DFT results

CoFBr (#11) / r2SCAN+rVV10 / mean distance between the bromine site and the 3 closest atoms: 2.544 Å